Computed values

At the r2SCAN+rVV10 level, C17H15CdNO6 [C2/c] shows an average volume per atom of 9 Å³ per atom.